First-principles data

monoclinic HfO2 in P21/c, Ca on Hf's site next to La on Hf's site by HSE06 -> Eb (Ca_Hf′′ + La_Hf′ -> (Ca_Hf-La_Hf)′′′, isolated defects minus complex) -0.30 eV